| Crystal | System | Functional | Remark | Result |
|---|---|---|---|---|
| clean Cu(110) surface after addition of 16.7 N/nm² | recoil ejection of N from the surface, 0.72 nm² slab at 0 K, N launched at 6.146 eV along the outward normal from 0.05 Å below the top atom, 4 bonds to substrate Cu, single run | r2SCAN molecular dynamics | - | force on nitrogen directed back towards the surface at 6.02 fs 2.90 eV/Å; force on nitrogen directed back towards the surface at 12.94 fs 3.43 eV/Å; force on nitrogen directed back towards the surface at 20.2 fs 2.98 eV/Å; force on nitrogen directed back towards the surface at 32.44 fs 1.23 eV/Å; force on nitrogen directed back towards the surface at 48.85 fs 0.60 eV/Å; force on nitrogen directed back towards the surface at 71.31 fs 0.30 eV/Å |
| diamond (carbon) | C_{i}-Al_{C} complex, most favourable atomic arrangement for each defect charge | HSE06 | the spin is unsure | acceptor level (0/−1) above E_v 2.53 eV; pressure coefficient of the energy separation from the VBM up to the (0/-1) level 10 meV/GPa; rate of change with pressure of E_C − E_T for the (0/-1) level -4 meV/GPa |
| AlN(10-10) with one NH2 adsorbed at each top-layer Al site and one H at each top-layer N site | surface N atom (bonded to 2 H and Al, and to Al of the adsorbate; donating 2 H bonds to N; level with the adsorbate-free surface's top heavy atom) beside the adsorbed product of the step N-AlMe2* + N2H4 → N-AlMe(NHNH2)* + CH4 (earlier: AlMe3 monomer binds at N-H and loses Me as CH4), 1.08 nm⁻² coverage | r2SCAN+rVV10 | the product may have lower forms | N-H bond distance 1.02 Å; N-Al bond distance 1.88 Å; length of the N-Al bond to the adsorbed species 1.94 Å; closest H···N contact among donated hydrogen bonds 2.15 Å |
| bare GaAs(110) | etch step *AsH + HBr(g) → Br (on 1 Ga) + *AsH-H (HBr splitting its H-Br bond; once the site has reacted with 1 HBr), 1.35 nm² cell | r2SCAN+rVV10 | its k-points omit Γ, so the gap may be too wide | highest occupied level of the slab relative to the vacuum level before reaction -5.76 eV; vacuum-referenced lowest unoccupied eigenvalue of the slab prior to the step -4.07 eV; slab HOMO energy vs. vacuum after reaction, with any gas-phase product removed -5.92 eV; lowest unoccupied orbital energy ε_LUMO of the slab relative to E_vac (post-step, any volatile product removed) -4.24 eV |